Computed values

[RPBE-D3//r²SCAN+rVV10] SiH2Cl2 adsorbed on the hydroxylated (1-102) surface of α-Al2O3 carrying 4.1 terminal and 4.1 bridging OH per nm², coverage 0.82 per nm², intact (remark: not checked against measurements; at best metastable, as a reacted form is lower in r2SCAN+rVV10): adsorption energy (negative if bound) = -1.21 eV
[RPBE//rev-vdW-DF2] NO adsorbed on Ru(0001) precovered with 0.6 cymene per nm², 1.59 nm² cell, cymene: p-cymene (remark: the same calculation in rev-vdW-DF2 missed its lab check on clean surfaces): adsorption energy (negative if bound) = -2.27 eV
[r²SCAN+rVV10//rev-vdW-DF2] Si2H6 adsorbed on Co/Si-terminated CoSi(100) precovered with 1.3 iPr-amd per nm², 1.56 nm² cell, iPr-amd: N,N'-diisopropylacetamidinate (remark: the same calculation in rev-vdW-DF2 missed its lab check on clean surfaces; it may split as it lands; the slab's lower magnetic state isn't used): adsorption energy (negative if bound) = -2.55 eV
[RPBE-D3//r²SCAN+rVV10] SiMe3(NMe2) adsorbed on bare Si(111), with adatoms and rest atoms (2×2), coverage 0.65 per nm², intact (remark: the same calculation in r2SCAN+rVV10 missed its lab check): adsorption energy (negative if bound) = -1.23 eV
[r²SCAN+rVV10] GaMe3 adsorbed on α-quartz SiO2(0001) with 9.7 F per nm², coverage 0.70 per nm², intact (remark: not checked against measurements): adsorption energy (negative if bound) = -0.37 eV
[RPBE//rev-vdW-DF2] SiH(CH3)3 adsorbed on the (110) face of molybdenum already covered with 2.3 cyclopentadienyl ligands per square nanometer, 1.75 nm² cell (remark: the same calculation in rev-vdW-DF2 missed its lab check on clean surfaces; an adsorbed state may be short-lived): adsorption energy (negative if bound) = 0.58 eV
[optB88-vdW//rev-vdW-DF2] CH3 adsorbed on Si-terminated MnP-type RhSi(011) (axes b < a < c) precovered with 20.2 Rh per nm², 1.58 nm² cell (remark: the same calculation in rev-vdW-DF2 missed its lab check on clean surfaces): adsorption energy (negative if bound) = -2.30 eV, change in adsorption energy from the clean surface (positive if weaker) = 0.33 eV
[HSE06-D3//r²SCAN+rVV10] adsorption of SiH2I2 on fluorinated anatase TiO2(101) bearing 5.2 terminal and 5.2 bridging F per nm², coverage 0.86 per nm², intact (remark: not checked against measurements; at best metastable, as a reacted form is lower in r2SCAN+rVV10): adsorption energy (negative if bound) = -0.66 eV
[rev-vdW-DF2//r²SCAN+rVV10] hexafluorobutadiene adsorbed on bare bixbyite Y2O3(111), coverage 0.52 per nm², intact (remark: not checked against measurements; at best metastable, as a reacted form is lower in r2SCAN+rVV10): adsorption energy (negative if bound) = -2.51 eV
[optB88-vdW//rev-vdW-DF2] Ti(N(CH3)2)2Cl2 adsorbed on Al-terminated γ-TiAl(110) precovered with 7.3 Cl per nm², 1.37 nm² cell (remark: the same calculation in rev-vdW-DF2 missed its lab check on clean surfaces; the surface itself rearranges; the layer rearranges into a lower form than its reference; the layer has a lower arrangement that the search missed; the search may have missed a lower arrangement of the layer; may include a further rebuilding of the surface; the layer is metastable): adsorption energy (negative if bound) = -1.13 eV
[optB88-vdW//rev-vdW-DF2] AlI3 adsorbed on Al-terminated θ-CuAl2(001) precovered with 1.1 iPr-amd per nm², 1.83 nm² cell, iPr-amd: N,N'-diisopropylacetamidinate (remark: the same calculation in rev-vdW-DF2 missed its lab check on clean surfaces; the surface itself rearranges): adsorption energy (negative if bound) = -2.60 eV
[r²SCAN+rVV10] dicobalt hexacarbonyl tert-butylacetylene adsorbed on bare β-Ga2O3(010), coverage 0.73 per nm², intact (remark: not checked against measurements; the surface is metastable, as it has a lower form): adsorption energy (negative if bound) = -2.28 eV
[r²SCAN+rVV10//rev-vdW-DF2] HfCp2Cl2 adsorbed on Si-terminated HfSi(210) (axes b < c < a) (remark: the same calculation in rev-vdW-DF2 missed its lab check): adsorption energy (negative if bound) = -2.09 eV, formation energy (against Hf(s), CH4(g), HCl(g) and H2(g)) = 5.72 eV
[HSE06-D3//r²SCAN+rVV10] iPrOH adsorbed on bare Si0.5Ge0.5(100), with buckled dimers (p(2×2)), coverage 0.82 per nm², intact (remark: the same calculation in r2SCAN+rVV10 missed its lab check; one random arrangement of the alloy): adsorption energy (negative if bound) = -1.36 eV
[ωB97M-V//r²SCAN+rVV10] MeOH adsorbed on GaN(10-10), with one OH on each top Ga and one H on each top N, coverage 1.01 per nm², intact (remark: not checked against measurements): adsorption energy (negative if bound) = -0.72 eV
[optB88-vdW//rev-vdW-DF2] H2O2 on CO/Rh(111) at a precoverage of 9.9 CO/nm², 1.01 nm² cell (remark: the same calculation in rev-vdW-DF2 missed its lab check on clean surfaces): adsorption energy (negative if bound) = -0.76 eV
[rev-vdW-DF2//r²SCAN+rVV10] O2 adsorbed on GaAs(100)-(2×2), ending in As-S pairs, coverage 0.78 per nm², intact (remark: not checked against measurements; at best metastable, as a reacted form is lower in r2SCAN+rVV10; a bond of the surface opens): adsorption energy (negative if bound) = -1.21 eV
[rev-vdW-DF2//r²SCAN+rVV10] EtSH adsorbed on bare GaSb(110), coverage 0.63 per nm², intact (remark: the same calculation in r2SCAN+rVV10 missed its lab check): adsorption energy (negative if bound) = -0.82 eV
[rev-vdW-DF2] Cl/CoAl(110) (Al/Co termination, P precoverage 5.5 nm⁻²), 0.91 nm² cell (remark: this method missed its lab check on clean surfaces): adsorption energy (negative if bound) = -2.86 eV, change in adsorption energy from the clean surface (positive if weaker) = 0.95 eV
[r²SCAN+rVV10 in VASP] SiHMe3 adsorbed on fluorinated rutile SnO2(110), with 4.7 terminal F and 4.7 bridging F per nm², coverage 0.78 per nm², intact (remark: not checked against measurements; depends on the slab's thickness; at best metastable, as a reacted form is lower in r2SCAN+rVV10): adsorption energy (negative if bound) = -0.54 eV
[rev-vdW-DF2//r²SCAN+rVV10] SiH3(NMe2) adsorbed on Ge(111), with one H on each top Ge atom, coverage 0.80 per nm², intact (remark: not checked against measurements): adsorption energy (negative if bound) = -0.30 eV
[rev-vdW-DF2] CH4 on clean TiC(100), coverage 0.82 per nm², intact (remark: the same calculation in r2SCAN+rVV10 missed its lab check): adsorption energy (negative if bound) = -0.16 eV
[rev-vdW-DF2] SiH3N(CH3)2 adsorbed on Ni/Si-terminated NiSi(111) precovered with 1.3 iPr-amd per nm², 1.54 nm² cell, iPr-amd: N,N'-diisopropylacetamidinate (remark: this method missed its lab check on clean surfaces; an adsorbed state may be short-lived): adsorption energy (negative if bound) = -0.62 eV
[RPBE//rev-vdW-DF2] Ni(iPr-amd)2 adsorbed on Al-terminated NiAl(100), iPr-amd: N,N'-diisopropylacetamidinate (remark: the same calculation in rev-vdW-DF2 missed its lab check; an adsorbed state has a lower form, perhaps behind a barrier; some starts fell apart, so it may be short-lived): adsorption energy (negative if bound) = 0.80 eV, formation energy (against Ni(s), CH4(g), NH3(g) and H2(g)) = 19.34 eV
[r²SCAN+rVV10] (benzene)(1,3-cyclohexadiene)ruthenium adsorbed on W(110), with half a layer of O in threefold hollows (2×1), coverage 0.88 per nm², intact (remark: not checked against measurements; partly dissociated, with a bond stretched by over 18%; at best metastable, as a reacted form is lower in r2SCAN+rVV10): adsorption energy (negative if bound) = -0.98 eV
[rev-vdW-DF2] tmeda adsorbed on Al-terminated Ni2Al3(10-11), tmeda: tetramethylethylenediamine (remark: this method missed its lab check): adsorption energy (negative if bound) = -1.65 eV, formation energy (against CH4(g), NH3(g) and H2(g)) = 4.09 eV
[r²SCAN+rVV10//rev-vdW-DF2] HCHO adsorbed on Ir(111) precovered with 2.9 PF3 per nm², 1.03 nm² cell (remark: the same calculation in rev-vdW-DF2 missed its lab check on clean surfaces): adsorption energy (negative if bound) = -1.30 eV
[optB88-vdW//rev-vdW-DF2] I* on Si-terminated tetragonal MoSi2(112) pre-covered with 4.0 PF3 nm⁻², 1.24 nm² cell (remark: the same calculation in rev-vdW-DF2 missed its lab check on clean surfaces; the layer rearranges into a lower form than its reference; an adsorbed state may be short-lived; the layer has a lower arrangement that the search missed; the search may have missed a lower arrangement of the layer): adsorption energy (negative if bound) = -2.88 eV
[optB88-vdW//rev-vdW-DF2] MoOBr adsorbate on Mo5Si3(110), Si-terminated (remark: the same calculation in rev-vdW-DF2 missed its lab check): adsorption energy (negative if bound) = -5.01 eV, formation energy (against Mo(s), HBr(g), H2O(g) and H2(g)) = -1.90 eV
[r²SCAN+rVV10] iPrOH adsorbed on fluorinated monoclinic ZrO2(-111), with 18.0 F per nm², coverage 0.75 per nm², intact (remark: not checked against measurements; the surface is metastable, as it has a lower form; a bond of the surface opens): adsorption energy (negative if bound) = -1.46 eV
[optB88-vdW//rev-vdW-DF2] AlH3(N(CH3)3) adsorbed on Al-terminated D023-ZrAl3(110) (remark: the same calculation in rev-vdW-DF2 missed its lab check; some starts fell apart, so it may be short-lived): adsorption energy (negative if bound) = -1.66 eV, formation energy (against Al(s), CH4(g), NH3(g) and H2(g)) = 0.73 eV
[RPBE//rev-vdW-DF2] WOCl4 adsorbed on (112)-oriented, Si-terminated tetragonal WSi2 after predeposition of 14.5 Si atoms per nm², 1.24 nm² cell (remark: the same calculation in rev-vdW-DF2 missed its lab check on clean surfaces; the surface itself rearranges; the layer rearranges into a lower form than its reference; the search may have missed a lower arrangement of the layer): adsorption energy (negative if bound) = -0.20 eV